First-principles data

Within DFT (r2SCAN), orthorhombic Ag2GeS3 (Cmc21) is found to have a heat of formation of -0.3 eV/atom. When it is measured, the formation enthalpy is -198 kJ/mol (298 K, EMF).
chalcopyrite magnesium silicon nitride was studied in DFT (r2SCAN), where its heat of formation equals -1.3 eV/atom.
inverse Heusler Mn2CoSi (F-43m) was studied in DFT (r2SCAN), where its heat of formation equals -0.3 eV/atom.
tetragonal Zn2SnS4 (I-42m) was studied in DFT (r2SCAN), where its heat of formation equals -0.7 eV/atom.